Simulation summary

| formula | space group | functional | result |
|---|---|---|---|
| Hf₃N₂ | R3̄c | r2SCAN | plasma frequency 3.02 eV; rms Fermi velocity 3.99 ×10⁵ m/s; resistivity times mean free path 23.0 ×10⁻¹⁶ Ω m²; lowest plasma frequency 2.70 eV; highest plasma frequency 3.58 eV; resistivity times mean free path along best axis 16.6 ×10⁻¹⁶ Ω m² |
| Ti₂N₂S | P3̄m1 | HSE06 | calculated band gap 0.30 eV |
| Hf2Nb2In | I4/mmm | r2SCAN | states at Fermi level with spin-orbit coupling 0.81 per eV per atom |
| CdMg₂Tl₃F₉ | P3̄m1 | r2SCAN | electron density of states mass 1.3 m_e; effective density of conduction states at 300 K 3.5e+19 per cm³; distance to the next conduction band 1.06 eV; hole mass 4.4 m_e; hole density of states mass 12 m_e; effective density of valence states at 300 K 1.1e+21 per cm³ |